Compound & Space group & Case & Functional & Remark & Result \\
\hline
bond scission of adsorbed SiH$_{2}$Cl$_{2}$ that gives SiH$_{2}$Cl* and Cl* on ruthenium (0001) & - & - & rev-vdW-DF2 & this method missed its lab check; it probably has a faster way to split; no saddle was found on the path; a reactant or product has no intact minimum & apparent barrier along the proposed path, referenced to the gas-phase reactant -0.37 eV \\
α-Al$_{2}$O$_{3}$ & R-3c & Cu at the Al position & DD-RSH-CAM & this method missed its lab check & q$_{min}$ (lowest stable charge state) -2 e \\
orthorhombic NiSi & Pnma & N interstitial defect, at the energy minimum of the migration path & GGA-PBEsol & a rival form or path lies close; not checked against measurements & V$_{rel}$ 8.1 Å^3 \\
gaseous SiF3(hfac) & - & hfac: hexafluoroacetylacetonato & PBE0-D3(BJ) & - & molecular dipole 4.10 D; HOMO eigenvalue -9.31 eV; calculated frontier orbital energy gap 5.47 eV; E$_{ZPE}$ 205.4 kJ mol⁻¹; standard-state entropy at 298 K 533 J/(mol K); calculated harmonic wavenumber of the strongest IR absorption band 1292 cm-1 \\
bare (111) face of copper & - & bis(ethylcyclopentadienyl)ruthenium adsorbed on a full inhibitor layer of CF3COOH (bound by CF3COOH → C2O2F3* + ½ H2; 6.1 per nm²), less one molecule per cell,, supercell area of 1.48 nm² & r2SCAN+rVV10 & the adsorbed precursor is ionized, so this holds only at about one per cell & minimum H(molecule)–Cu(surface) distance 2.39 Å; height of the precursor's Ru relative to the undisturbed layer's topmost non-H atom 2.7 Å; Q$_{Bader}$(adsorbate) 0.43 e \\
amorphous InGaZnO$_{4}$ with a low mass density of 4.75 g cm⁻³ & - & O atom (neighbours Zn at 1.89 Å (which has 4 O), In at 2.06 Å (5 O), In at 2.11 Å (5 O); H at 2.29 Å; 2.29 Å from the defect) at interstitial H (charge 0; as H on metal; nearest metals In at 2.3 Å, In at 2.5 Å, In at 2.6 Å, Ga at 2.7 Å and In at 2.8 Å) & HSE06 on r2SCAN geometries & a learned potential made the glass; the structure isn't a minimum in HSE06; this form is never the stable one in HSE06 & N$_{s}$↑ − N$_{s}$↓ in the atom's PAW sphere 0.006 electrons; atomic p spin population (PAW sphere) 0.073 electrons \\
pair of neutral Se and Hf atoms in vacuum & - & lowest potential curve found, separated-atom asymptote set to zero & scalar-relativistic r2SCAN & not checked against measurements & pair interaction energy at an interatomic distance of 0.8 Å 493.9 eV; pair interaction energy at an interatomic distance of 0.9 Å 304.0 eV \\
zinc blende GaN with Dy on 8.33% of the cation sites & - & stress-free, one quasi-random Ga44Dy4N48 cell & r²SCAN & not checked against measurements & total energy difference with respect to the wurtzite phase 24.8 meV per formula unit \\
HfO$_{2}$:(Al,Ta) in the polar Pca2₁ phase, on 3.12% and 3.12% of cation sites respectively & - & fully relaxed, one Hf$_{30}$AlTaO$_{64}$ SQS, uniform shift-across (SA) switching path through Pbcm, O passing through the cation planes & r2SCAN+rVV10 & - & average relative displacement of anions and cations on polarization reversal 0.712 Å; average effective charge carried by an anion during switching -2.04 e \\
MoSi$_{2}$ & I4/mmm & F interstitial defect & GGA-PBEsol & not checked against measurements & formation energy relative to the most stable F site in the extreme Mo-rich limit, where a native defect has zero formation energy 3.54 eV; formation energy relative to the most stable F site in the extreme Si-rich limit, where a native defect has zero formation energy 4.28 eV; formation energy relative to the most stable F site, at the midpoint of the chemical potential range 2.10 eV \\
bare (110) face of molybdenum & - & reaction C4H10O3P* → C4H9* + HO3P* at a full inhibitor layer of butylphosphonic acid (bound by BuPO3H2 → PC4H10O3* + ½ H2; 5.9 per nm²), supercell area of 1.54 nm² & RPBE//r2SCAN+rVV10 & r2SCAN+rVV10 missed its lab check on layers' densities and losses; a structure isn't fully relaxed; other bonds change too; the products may lie far above their lowest places & ΔE$_{r}$ (products adsorbed on the surface) 5.59 eV \\
isolated slab with 6 metal-atom layers built from bulk ferroelectric Pca21 HfO$_{2}$ in the (001) orientation & - & polar axis c, 1×2 cell, with 2 × (OH⁻ added on the positive face and H⁺ added on the negative face), doped with 1 N for O and 1 F for O per 52 Å² cell, dopants in the outermost cation layer at the polarization's positive face & PBEsol on r2SCAN+rVV10 geometries & the same calculation in r2SCAN+rVV10 missed its lab check; includes a lasting rearrangement of the host & seg. energy w.r.t. film centre (negative = favourable) -1.070 eV per N \\
CF4 adsorbed on dried amorphous SiO2, with strained, exposed Si and 1.4 free OH per nm² & - & coverage 0.69 per nm², intact & r2SCAN+rVV10 & one small patch, and a learned potential made the glass; the surface is metastable, as it has a lower form & closest nonbonded contact between adsorbate F and surface Si 3.38 Å; largest change in carbon-fluorine bond length on adsorption 0.003 Å \\
Sr-doped m-Hf$_{0.5}$Zr$_{0.5}$O$_{2}$ (P21/c), 3.12 cat% Sr, with 1.56% compensating O vacancies & - & 0 GPa, Zr$_{16}$Hf$_{15}$SrO$_{63}$ quasirandom supercell, single configuration & HSE & not checked against measurements & average high-frequency dielectric constant ε$_{∞}$ 4.34 \\
the reaction SiH2CH3* → SiHCH3* + H* on Ru/Si-terminated CsCl-type RuSi(110) & - & - & RPBE//rev-vdW-DF2 & - & energy barrier for the surface reaction from the adsorbed initial state 0.66 eV \\
pair of neutral Cd and Hg atoms in vacuum & - & lowest electronic state obtained, classical binary collision, repulsive part of the potential only, energy in the centre-of-mass frame & scalar-relativistic MP2 & not checked against measurements & elastic momentum-transfer cross section Q$_{m}$ at 100 eV 5.87 Å²; elastic momentum-transfer cross section Q$_{m}$ at 300 eV 3.82 Å² \\